Formula & Symmetry & Case & Functional & Remark & Effective activation energy for diffusion along c via the Si antisite-vacancy pair at 300 °C (formation + migration) [eV] \\
\hline
Ta2Si & I4/mcm & 0.2 at.% excess Ta & RPBE + dilute-defect thermodynamics & the same calculation in r2SCAN missed its lab check on diffusion in compounds; a lower path may exist & 11.25 \\
Zr$_2$Si & I4/mcm & 0.2 at.% Zr-rich & PBEsol + dilute-defect thermodynamics & the same calculation in r2SCAN missed its lab check on diffusion in compounds; a lower path may exist & 11.30 \\
ScSi & Cmcm & 0.2 at.% Sc-rich & r2SCAN + dilute-defect thermodynamics & this method missed its lab check on diffusion in compounds; a lower path may exist & 11.62 \\